[PBEsol] α-cristobalite SiO2(101) with 4.9 single silanols per nm², band of the O-H stretch of OH bonded to Al (2 modes per cell) at the reacting site before the step Al-O-H* + HfCl4 → Al-O-HfCl3* + HCl (earlier: AlMe3 monomer binds at O-H and loses Me as CH4, then H2O replaces the grafted group's Me with OH, releasing CH4 (twice)), 1.6 nm² cell (remark: not checked against measurements): IR intensity per cell with the field normal to the surface = 57 km/mol
[rev-vdW-DF2] (0001) face of beta-Si3N4 carrying 6.0 NH2 sites and 6.0 NH sites per nm², band of the rock of CH3 bonded to Si (mixed with the Si-N stretch of NH2 bonded to Si; the highest in wavenumber of 3 such; 3 modes per cell) at the reacting site after the step N-H* + SiMe3Cl → N-SiMe3* + HCl, 1.5 nm² per periodic cell (remark: not checked against measurements; the product may have lower forms): IR intensity per cell with the field normal to the surface = 42 km/mol